r²SCAN gives monoclinic BiO(HCO2) (P21/m) a ΔE_f of -1.08 eV per atom. r²SCAN+rVV10 gives monoclinic Ta2PdS6 (C2/m) an exfoliation energy (E_exf) of 22.2 meV/Å². isotropic Eliashberg theory in PBEsol predicts that cubic SnRh3 (Pm-3m) has a superconducting transition temperature from isotropic Eliashberg theory of 1.8 K. HSE gives CeNF (P4/nmm) a computed lowest direct bandgap of 2.58 eV.